First-principles data

With r2SCAN+SOC, we obtain for AuSn₂ (space group #61) (r2SCAN-optimized geometry with lattice parameters a < b < c) a ballistic conductance per area (across the (111) plane) of 0.261 ×10¹⁵ S/m². Calculations on rock-salt ZrC (space group #225) (r2SCAN lattice parameters and atomic positions) with DFT-HSE06 yield a ballistic conductance per area (across the (001) plane) of 0.217 ×10¹⁵ S/m², a ballistic conductance per area (across the (110) plane) of 0.229 ×10¹⁵ S/m² and a ballistic conductance per area (across the (111) plane) of 0.240 ×10¹⁵ S/m². Calculations on Heusler MgNi₂In with DFT-HSE06 (remark: not checked against measurements; this method has a lower state, which isn't used) yield a ballistic conductance per area (across the (001) plane) of 0.961 ×10¹⁵ S/m², a ballistic conductance per area (across the (110) plane) of 0.979 ×10¹⁵ S/m², a ballistic conductance per area (across the (111) plane) of 1.02 ×10¹⁵ S/m² and a ballistic conductance per area (mean over all planes) of 0.987 ×10¹⁵ S/m². With DFT-PBEsol, we obtain for V2Al5Ge5 (space group Cmcm) (r2SCAN structure, axes a < c < b) a ballistic conductance per area (across the (001) plane) of 0.299 ×10¹⁵ S/m², a ballistic conductance per area (across the (100) plane) of 0.197 ×10¹⁵ S/m², a ballistic conductance per area (across the (010) plane) of 0.263 ×10¹⁵ S/m², a ballistic conductance per area (across the (110) plane) of 0.216 ×10¹⁵ S/m², a ballistic conductance per area (across the (101) plane) of 0.225 ×10¹⁵ S/m² and a ballistic conductance per area (across the (011) plane) of 0.290 ×10¹⁵ S/m². Calculations on B2 YIn (r2SCAN lattice parameters and atomic positions) with DFT-HSE06 yield a ballistic conductance per area (across the (001) plane) of 0.344 ×10¹⁵ S/m², a ballistic conductance per area (across the (110) plane) of 0.358 ×10¹⁵ S/m² and a ballistic conductance per area (across the (111) plane) of 0.355 ×10¹⁵ S/m². With DFT-r2SCAN, we obtain for MnP-type RhSb (geometry optimized at the r²SCAN level, axis convention b < a < c) a ballistic conductance per area (across the (001) plane) of 0.355 ×10¹⁵ S/m², a ballistic conductance per area (across the (100) plane) of 0.325 ×10¹⁵ S/m², a ballistic conductance per area (across the (010) plane) of 0.369 ×10¹⁵ S/m², a ballistic conductance per area (across the (110) plane) of 0.369 ×10¹⁵ S/m², a ballistic conductance per area (across the (101) plane) of 0.359 ×10¹⁵ S/m² and a ballistic conductance per area (across the (011) plane) of 0.376 ×10¹⁵ S/m². With DFT-HSE06, we obtain for LiPdIn₂ (space group #225) (remark: not checked against measurements) a ballistic conductance per area (across the (001) plane) of 0.589 ×10¹⁵ S/m², a ballistic conductance per area (across the (110) plane) of 0.601 ×10¹⁵ S/m², a ballistic conductance per area (across the (111) plane) of 0.628 ×10¹⁵ S/m² and a ballistic conductance per area (mean over all planes) of 0.607 ×10¹⁵ S/m². Calculations on Os₂Al₃ (space group #139) with TASK (remark: not checked against measurements) yield a ballistic conductance per area (across the (001) plane) of 0.219 ×10¹⁵ S/m², a ballistic conductance per area (across the (100) plane) of 0.530 ×10¹⁵ S/m², a ballistic conductance per area (across the (110) plane) of 0.554 ×10¹⁵ S/m², a ballistic conductance per area (across the (101) plane) of 0.521 ×10¹⁵ S/m², a ballistic conductance per area (across the (111) plane) of 0.550 ×10¹⁵ S/m² and a ballistic conductance per area (mean over all planes) of 0.462 ×10¹⁵ S/m². Calculations on LaOs₂B₂ (space group #70) (r2SCAN-optimized geometry with lattice parameters a < b < c) with r2SCAN+SOC yield a ballistic conductance per area (across the (111) plane) of 0.262 ×10¹⁵ S/m². Calculations on Y5Pd2In4 (space group Pbam) (r2SCAN structure, axes c < a < b) with LAK yield a ballistic conductance per area (across the (111) plane) of 0.388 ×10¹⁵ S/m². With DFT-r2SCAN, we obtain for ScGe (space group #63) (remark: not checked against measurements) a ballistic conductance per area (across the (111) plane) of 0.562 ×10¹⁵ S/m² and a ballistic conductance per area (mean over all planes) of 0.472 ×10¹⁵ S/m². With DFT-HSE06, we obtain for Nb₇B₆C₃ (space group #65) (r²SCAN geometry, a < c < b setting) a ballistic conductance per area (across the (111) plane) of 0.329 ×10¹⁵ S/m². With r2SCAN+SOC, we obtain for PdBe₁₂ (space group #139) (r2SCAN lattice parameters and atomic positions) a ballistic conductance per area (across the (001) plane) of 0.414 ×10¹⁵ S/m², a ballistic conductance per area (across the (100) plane) of 0.318 ×10¹⁵ S/m², a ballistic conductance per area (across the (110) plane) of 0.300 ×10¹⁵ S/m², a ballistic conductance per area (across the (101) plane) of 0.402 ×10¹⁵ S/m² and a ballistic conductance per area (across the (111) plane) of 0.392 ×10¹⁵ S/m². Calculations on Td-NbIrTe₄ (r2SCAN-optimized geometry with lattice parameters a < b < c) with DFT-r2SCAN (remark: without dispersion, so weakly bound layers or chains may lie too far apart; its Fermi surface is small, so slight doping could change this greatly) yield a ballistic conductance per area (across the (111) plane) of 0.0664 ×10¹⁵ S/m². With DFT-HSE06, we obtain for L12 ScIr₃ (space group #221) (remark: not checked against measurements) a ballistic conductance per area (across the (001) plane) of 1.04 ×10¹⁵ S/m², a ballistic conductance per area (across the (110) plane) of 1.02 ×10¹⁵ S/m², a ballistic conductance per area (across the (111) plane) of 1.03 ×10¹⁵ S/m² and a ballistic conductance per area (mean over all planes) of 1.04 ×10¹⁵ S/m². Calculations on Rh₅Ge₃ (space group #55) (r2SCAN cell and atomic positions, with b > a > c) with DFT-r2SCAN yield a ballistic conductance per area (across the (001) plane) of 0.430 ×10¹⁵ S/m², a ballistic conductance per area (across the (100) plane) of 0.394 ×10¹⁵ S/m², a ballistic conductance per area (across the (010) plane) of 0.300 ×10¹⁵ S/m², a ballistic conductance per area (across the (110) plane) of 0.372 ×10¹⁵ S/m², a ballistic conductance per area (across the (101) plane) of 0.420 ×10¹⁵ S/m² and a ballistic conductance per area (across the (011) plane) of 0.421 ×10¹⁵ S/m².